Simulation summary

HSE06 on r²SCAN geometries run on silicon carbide (space group P6₃mc), helium interstitial at the 90-degree Si-core basal-plane Shockley partial, 4H polytype, Burgers vector 1/3⟨1-100⟩, line along ⟨11-20⟩, glide plane (0001), core structure: glide set, with the double-period reconstruction, one defect per 12.3 Å of line (remark: not checked against measurements) finished: stable q (core site, EF − EV = Eg/2) = 0.00 e, lowest-formation-energy charge state in the bulk crystal, EF at midgap = 0.00 e
r²SCAN ΔSCF on HSE06 geometries run on Al₂O₃ layer on the (0001) surface of GaN, O atom (bonded to 2 Al at 1.75 to 1.85 Å and 1 Ga at 1.96 Å; 3.9 Å from the defect's centre; 1.1 Å into the amorphous Al2O3 from the interface at the Ga face (0001) of GaN) at an N vacancy (charge +3; 1.5 Å into the GaN from the interface at the Ga face (0001) of GaN) in a stack (remark: atoms' shifts narrowly missed their lab check; one small model of the interface; the glass has partly ordered; includes a wider rearrangement of the stack; atoms move off their sites) finished: EB(O 1s, with defect) − EB(O 1s, same atom without defect) = 1.82 eV
HSE06 ΔSCF on r²SCAN+rVV10 geometries run on clean monoclinic HfO₂(001) surface, O atom (bonded to C, and to 2 Hf of the surface) of intact adsorbed CO2, surface coverage 0.95 nm⁻² (remark: its lab check passed, but had no case like this; the surface is metastable, as it has a lower form) finished: O 1s BE (vs. E_vac of the adsorbate-free surface, one-point calibration to experiment) = 538.49 eV, oxygen 1s core-electron binding energy shift (ΔCEBE) from the same level in the substrate = 2.45 eV
HSE06 ΔSCF on r²SCAN+rVV10 geometries run on hydroxylated monoclinic ZrO2(-111), with 4.5 bridging OH per nm², C atom (bonded to 3 H and C; one of 4 alike) of intact adsorbed Hf(NEtMe)4, coverage 0.75 per nm² (remark: not checked against measurements; at best metastable, as a reacted form is lower; a bond of the surface opens) finished: C 1s CLS (ref.: C bonded to 3 H and 1 C in gaseous Hf(NMeEt)4) = -0.73 eV
LAK + Landauer transport run on Ag occupying Ti sites at the (113) twin plane in C54 TiSi₂, coverage of 1.4 solute atoms per nm², with c the longest axis and a the shortest (remark: the same calculation in r2SCAN missed its lab check on pure metals' clean boundaries; may not be converged) finished: excess specific resistance relative to the clean boundary = 0.32 fΩ m², RA product = 1.98 fΩ m², mean electron reflection probability = 54.4 %, Landauer conductance per unit cross-sectional area = 0.2753 ×10¹⁵ S/m²
HSE06 ΔSCF on r²SCAN+rVV10 geometries run on La₂O₃(0001) (hexagonal, hydroxylated, 10.0 OH/nm²), Cl atom (in AlCl; bonded to Al) of the adsorbed product of the step O-H* + O-AlMeCl* → (O)2AlCl* + CH4 (earlier: AlMe2Cl monomer binds at O-H and loses Me as CH4), surface coverage 0.83 nm⁻² (remark: not checked against measurements; one of several forms of this termination; the surface is metastable, as it has a lower form; the product may have lower forms; a little less sure, as it converged slowly) finished: gas-phase-referenced Cl 2p3/2 CLS (Me2AlCl, Cl bonded to Al) = -2.77 eV
r²SCAN+rVV10 with HSE06 band edges run on rock-salt lead selenide, Si_Pb (remark: this method missed its lab check on levels) finished: zero-phonon energy for electron capture at a centre of charge +1 = 0.55 eV, dFC (electron capture, initial charge state +1) = 0.43 eV, classical electron capture barrier for charge state +1 = 0.01 eV
HSE06 ΔSCF on r²SCAN geometries run on alpha-alumina (space group R3̄c), Hf_Al–Zn_Al pair, charge 0, atom: Hf with 6 O at 2.02 to 2.05 Å, part of the defect (remark: such values missed their lab check, which had only other elements; the frozen core may make Hf's shifts 10 to 20% too large) finished: Hf 4f BE shift referenced to the hafnium-on-aluminum defect with charge +1 = -0.73 eV
r²SCAN on r²SCAN+rVV10 geometries run on OH- and H-passivated Si(100)-2×1 (one of each per dimer, OH lining one side of the row and H the other), adsorbed product of the step O-H* + Sn(NMe2)4 → O-Sn(NMe2)3* + HNMe2, surface coverage 0.85 nm⁻² (remark: the surface is metastable, as it has a lower form; the product may have lower forms) finished: adsorbate-induced vacuum level shift relative to the adsorbate-free surface = -0.67 eV
LC-ωPBE-D3(BJ)/SMD//B3LYP-D4 with no outer waters run on aqueous conversion of [Cu(C10H13N2O8)(H2O)]²⁻ (distorted tetrahedral, singlet, ligand bound by 1 amine N and 2 carboxyl O, protonated at amine N) to [Cu(C10H13N2O8)]²⁻ (tetrahedral, singlet, ligand bound by 1 amine N and 3 carboxyl O, protonated at amine N), balanced by liquid water; ligand, in any protonation state: ethylenediaminetetraacetate (remark: not checked against measurements) finished: standard Gibbs free energy change at 25 °C = -6.5 kJ/mol
RPBE on r²SCAN+rVV10 geometries run on Ta adatom on free-standing single-layer 1H-MoS₂ under 2% biaxial tensile strain, with one S vacancy in the top face and one in the bottom face as close as possible (remark: the same calculation in r2SCAN+rVV10 missed its lab check) finished: E_ads at the most favorable site, referenced to the isolated atom, positive for binding = 5.85 eV, transition-state energy for penetration relative to the free atom = -3.10 eV, energy of the most strongly bound site measured from the adatom state on the pristine sheet = -3.27 eV, energy relative to an adatom on the pristine sheet at the transition state for passing through = -0.52 eV
HSE06 on r²SCAN geometries run on Ga-Zn-O in the amorphous phase (Ga:Zn at. ratio 1:2), O atom (of a hydroxyl; neighbours Ga at 1.88 Å (which has 4 O), Zn at 1.98 Å (4 O); H at 1.037 Å; 1.04 Å from the defect) at interstitial H (charge +1; as a hydroxyl; nearest metals Ga at 2.3 Å, Zn at 2.4 Å, Ga at 2.4 Å, Ga at 2.6 Å and Zn at 2.7 Å) (remark: such values missed their lab check; a learned potential made the glass) finished: nuclear quadrupole coupling constant C_Q of ¹⁷O = 5.45 MHz, electric field gradient asymmetry parameter = 0.01
DD-PBE0 on HSE06 geometries run on α-quartz SiO2 (space group P3221), F on O's site next to Hf on Si's site, charge 0, spin 1/2, about C1 symmetry, nucleus: Hf with 3 O at 1.91 to 1.92 Å and 1 F at 1.99 Å, part of the defect, 2.94 Å from the atom with the most spin (remark: this charge is never the stable one) finished: spin density integrated over the atom's Voronoi cell = 0.150 electrons
r²SCAN run on clean TiN(100) surface after addition of 16.8 O/nm², recoil ejection of O from the surface, O atom 3.24 Å below the topmost atom, with 2 O-Ti bonds to the surface, recoil along the outward surface normal, 0.71 nm² cell, 0 K (remark: not checked against measurements) finished: rigid dissociation energy for loss of neutral O (no atoms relaxed) = 8.65 eV
rev-vdW-DF2//r²SCAN+rVV10 run on α-AlF₃(011̄2) with a single AlF₃ ad-unit, ligand transfer F* + GeCl4 → Cl* + GeFCl3, which hands Cl to the added Al atom (originally bonded to 5 F), 1.92 nm² supercell (remark: r2SCAN+rVV10 missed its lab check on barriers; a higher saddle may lie on the way; a lower path may exist; the barrier may be largely the molecule's release from another site; the product has a lower form) finished: overall barrier including desorption (largest rise from any state to a later one) = 1.21 eV
optB88-vdW//rev-vdW-DF2 run on reaction AlH2(Me-amd)* → AlH2* + Me-amd* on Al-terminated Ni2Al3(10-11), Me-amd: N,N'-dimethylacetamidinate (remark: this method puts whole depositions too far uphill) finished: ΔE_rxn (species adsorbed separately) = 0.18 eV
HSE06 on r²SCAN+rVV10 geometries run on rutile TiO2 with 4 interstitial H and 1 Ti vacancy in 16 formula units, lowest arrangement found, stress-free, space group P1 (remark: not checked against measurements; the rutile cell can't hold a distortion that may lower it) finished: theoretical energy band gap = 3.50 eV
HSE06//r²SCAN+rVV10 run on initially clean amorphous InGaZnO₄ after adsorption of 3.4 HCl/nm², removal of one surface atom as ZnCl2(g), 1.16 nm² supercell (remark: not checked against measurements; a rebuilt layer, which a real surface needn't reach; an upper bound; one patch of a glass that a learned potential made) finished: energy required for removal at the least strongly held site found, any ligands being taken from the surface = 3.31 eV
DD-r²SCAN run on zinc-blende indium phosphide (space group F4̄3m), Mo_In, net spin moment: 2 μB for charge +1, 1 μB for charge 0 finished: mass-weighted atomic displacement between the relaxed +1 and 0 charge states = 1.38 amu^½ Å, maximum displacement of any atom between the q = +1 and q = 0 geometries = 0.04 Å
HSE06 on r²SCAN geometries run on In-Zn-O in the amorphous phase (In:Zn at. ratio 1:2), O atom (bonded to 2 In and 2 Zn; 3.90 Å from the defect) at interstitial H (charge -1; as a hydroxyl; nearest metals Zn at 2.3 Å, Zn at 2.5 Å, In at 2.6 Å, In at 2.6 Å and In at 2.8 Å) (remark: such values missed their lab check; a learned potential made the glass; it may ionize in a larger cell; metals trap two of the electrons, and in HSE06 such forms are almost never as stable as charge +1; includes a lasting rearrangement of the glass) finished: nuclear quadrupole coupling constant C_Q of ¹⁷O = 2.87 MHz
r²SCAN on HSE06 geometries run on HZO (space group Pc), W_Hf–Y_Hf pair, polar orthorhombic phase, Hf and Zr in alternate (001) planes, charge 0, spin 1/2, about C1 symmetry, nucleus: Zr with 7 O at 2.03 to 2.27 Å, 3.49 Å from the atom with the most spin finished: spin density integrated over the atom's Voronoi cell = 0.004 electrons
HSE06 run on quartz-type germanium dioxide, Al_Ge–Y_Ge pair, charge -1, spin 1/2, about C1 symmetry, nucleus: O with 1 Al at 1.72 Å and 1 Ge at 1.72 Å, 2.63 Å from the atom with the most spin finished: ¹⁷O A-tensor eigenvalue of smallest magnitude = 6.41 MHz, ¹⁷O principal hyperfine coupling constant (middle by magnitude) = 6.53 MHz, ¹⁷O A-tensor eigenvalue of largest magnitude = -14.0 MHz, core-polarization contribution to the ¹⁷O isotropic hyperfine coupling constant = 5.54 MHz
r²SCAN+rVV10 run on amorphous phase of TiSi₂O₆, reaction Si-O + NH3 → Si-NH2 + H-O of one molecule with one Si-O bond, averaged over 3 representative bonds (remark: barely checked against measurements; a learned potential made the glass; probably about 0.2 eV too low, to judge by coupled cluster on molecules; the search is unsure in glasses with a metal; at some sites the attacked bond doesn't fully break; includes the molecule's move from another atom, where it may react more easily) finished: barrier height from the molecule's lowest-energy configuration adjacent to the bond = 2.42 eV
PBEsol on r²SCAN+rVV10 geometries run on Wulff-shaped particle of rock salt (Fm-3m) ZnO, with H2O at Δμ = -1.5 eV (relative to the free molecule, 0 K), neglecting all but bulk and surface energies (remark: the same calculation in r2SCAN+rVV10 missed its lab check; rough under about 2 nm) finished: equivalent sphere diameter below which it is more stable than the wurtzite (P63mc) phase (at that phase's density) = 1.6 nm
r²SCAN run on Si on Hf's site near the interface of amorphous HfO2 on amorphous SiO2, 0.3 Å into the amorphous HfO2 from interface 2, at a site bonded to 7 O, Fermi level at the VBM of amorphous HfO2, against Si and hcp Hf (remark: one site in one model; not checked against measurements) finished: defect formation energy E_f for q = -2 = 11.45 eV
harmonic transition-state theory on rev-vdW-DF2 run on surface reaction SiH₂Cl₂* → SiH₂Cl* + Cl* over NiSi(111) (Ni/Si termination) at a Me-amd coverage of 1.9 per nm², 1.54 nm² cell, Me-amd: N,N'-dimethylacetamidinate (remark: this method missed its lab check on clean surfaces' barriers; the search may have missed a lower arrangement of the layer; getting through the layer probably has a higher barrier; an earlier saddle may be higher) finished: log10 of the reactive uptake coefficient at 300 °C, excluding site blocking by the layer = -0.1
harmonic transition-state theory on RPBE//rev-vdW-DF2 run on Ni–CH₂CHCH₂ bond cleavage in adsorbed Ni(CH₂CHCH₂), giving Ni* + CH₂CHCH₂*, on Ni(111) finished: log10 of the forward rate constant in s⁻¹ at 200 °C = 2.7, log10 of the forward rate constant in s⁻¹ at 300 °C = 4.3, log10 of the forward rate constant in s⁻¹ at 400 °C = 5.4, log10 kb (s⁻¹ per site, unit coverages) at 300 °C = 10.9
HSE06 run on AsGaIn≡As• centre near the interface of Al₂O₃ on As-terminated In₀.₅Ga₀.₅As(001), 1.4 Å into the In0.5Ga0.5As from interface 2, the lower As-terminated (001) face of In0.5Ga0.5As against Al2O3, total charge 0, reaction: As-H + H′2 → As-H′ + HH′ (remark: one path at one site in one model; an end point may not be fully relaxed; the path dips below its start; not checked against measurements) finished: reaction energy ΔEr (EFS − EIS) = 0.00 eV
r²SCAN+rVV10//rev-vdW-DF2 run on HCOOH* → COOH* + H* on Mo(321) already carrying 2.7 × 10¹⁴ CH₂CHCH₂/cm², supercell area of 1.11 nm² (remark: the same calculation in rev-vdW-DF2 missed its lab check on clean surfaces' barriers; the barrier may be too high, as the path starts above the reactants' lowest state; any barrier to entering the layer is left out) finished: ETS relative to the gas-phase reactant = -1.24 eV
PBEsol ΔSCF on r²SCAN+rVV10 geometries run on bare W(110), C atom (bonded to 2 H, O and C; one of 4 alike) of intact adsorbed Si(OEt)4, coverage 0.88 per nm² (remark: not checked against measurements; partly dissociated, with a bond stretched by over 18%; at best metastable, as a reacted form is lower) finished: core-level C 1s binding-energy shift (relative to C bonded to 2 H, O and C in gaseous Si(OEt)4, after adding the adsorbate-free surface's work function) = -0.59 eV
DD-PBE0 on HSE06 geometries run on rutile TiO2 (space group P42/mnm), Ni on Ti's site, charge +2, spin 1, about Cs symmetry, nucleus: Ni with 6 O at 1.85 to 1.87 Å, part of the defect, 1.86 Å from the atom with the most spin (remark: transition-metal guests' couplings missed their lab check; a lower, rearranged state exists; the ground state is unsure; the orbital term is left out, and may be large) finished: b(⁶¹Ni) (A∥ = a_iso + 2b) = -1.99 MHz
ωB97M-V//ωB97X-D3(BJ) run on gas-phase dissociation NbCl4(OSiMe3)⁺ → NbCl3(OSiMe3)⁺ + Cl (remark: not checked against measurements) finished: dissociation energy at 0 K = 0.51 eV